Calculated properties

AlGaZnRu in F-43m, No. 216
functional: optB88-vdW
E_form: 0.0 eV atom⁻¹